Computed values

A Ga atom (bonded to 4 O; 2.96 Å from the defect) at interstitial H (charge -1; as H on metal; nearest metals Zn at 1.6 Å, In at 1.9 Å, Zn at 2.6 Å, Ga at 3.0 Å and In at 3.3 Å) in amorphous InGaZnO4 was studied in LAK on r2SCAN geometries (remark: such values missed their lab check; a learned potential made the glass; usually not the lowest form at this charge), where its ⁷¹Ga QCC (C_Q) equals 15.5 MHz.